With LAK, we obtain for $\mathrm{V_{Bi}}^{0}$ in BiMoTi$_{2}$ in P4/mmm (32-atom cell, from the pure elements) (remark: doubtful: it includes the strain energy of another functional's geometry) a formation enthalpy of 0.36 eV. Calculations on GaTiHfC in P$\bar{3}$m1 with DFT-HSE06 yield a near-Fermi-level density of states (DOS, window half-width ≈ 0.4 eV) of 0.269 states/eV per atom. With rev-vdW-DF2, we obtain for AgCu$_{3}$Br$_{2}$Cl$_{6}$ in Cm an atomic volume of 23.1 Å³ per atom. Calculations on $\mathrm{V_{Ti}}^{0}$ (next to 1 Al, 8 Ru and 5 Ti) in Al$_{3}$Ni$_{2}$Ru$_{3}$Ti$_{2}$ in P4mm (40-atom cell) with DFT-HSE06 yield a near-Fermi-level density of states (DOS, window half-width ≈ 0.4 eV) of 0.291 states/eV per atom. With DFT-PBEsol, we obtain for Bi$_{2}$LiNa$_{4}$Cs in P3m1 an elastic stiffness c44 of 4.63 GPa, a maximum zone-centre phonon frequency ω$_{max}$ of the modelled cell of 212.5 cm⁻¹, an excess enthalpy over a mechanical mixture of P3m1 CsNa$_{5}$Bi$_{2}$ and P3m1 CsLi$_{5}$Bi$_{2}$ of 27.42 meV/atom, a Poisson's ratio from the Hill-averaged bulk and shear moduli of 0.298, a longitudinal wave speed c$_{L}$ in a polycrystal of 2.309 km/s and a polycrystalline transverse sound velocity of 1.239 km/s. With r²SCAN+D3(BJ)-ATM, we obtain for N substituting for O in Hf3ZrO in Pm-3m (1 in 8) an energy of substitution of 1.52 eV. Calculations on AlAuTi in P$\bar{6}$m2 with MS-B86bl yield a near-Fermi-level density of states (DOS, window half-width ≈ 0.2 eV) of 0.734 states/eV per atom and a Fermi-surface average of v$_{F}$ of 3.347 10⁵ m/s. Calculations on PtPd4InGe in P4/mmm with PET-OMat-S (machine-learned potential) yield an atomic volume of 16.6 Å³ per atom. Calculations on a neutral Ti vacancy in Ti2WSi2 in P4/mbm (30-atom cell) with HISS yield a near-Fermi-level density of states (DOS, window half-width ≈ 0.4 eV) of 0.327 states/eV per atom. Calculations on the (100) facet of Cu$_{6}$Ag in Immm (6.6 Å film) with DFT-HSE06 (remark: doubtful) yield a near-Fermi-level density of states (DOS, window half-width ≈ 0.2 eV) of 0.204 states/eV per atom. Calculations on the (10$\bar{1}$0) facet of CuAu$_{2}$ in P$\bar{6}$2m (13.0 Å film) with r²SCAN+D3(BJ) yield a near-Fermi-level density of states (DOS, window half-width ≈ 0.2 eV) of 0.289 states/eV per atom. Calculations on the (100) facet of Al$_{2}$Ga$_{3}$InAs$_{6}$ in C2 (6.1 Å film) with DFT-r2SCAN yield a surface energy σ of 0.81 J/m². With PET-OMat-S (machine-learned potential), we obtain for $\mathrm{V_{Fe}}^{0}$ (site 4 of 4) in Fe$_{15}$Si in Pm$\bar{3}$m (32-atom cell, Fe-rich) a formation enthalpy of 1.97 eV. With DFT-PBEsol, we obtain for CdGePAs in Cc a formation energy of -0.07 eV atom⁻¹. With DFT (LDA), we obtain for Bi substituting for Sb in Hf2GeSb in R3m (1 in 13) a near-Fermi-level density of states (DOS, window half-width ≈ 0.4 eV) of 0.527 states/eV per atom. With DFT-PBEsol, we obtain for CdAl4SbAs3Se in Pm an average distance between As and its 4 nearest neighbours of 2.489 angstrom and an average distance between Sb and its 4 nearest neighbours of 2.632 angstrom.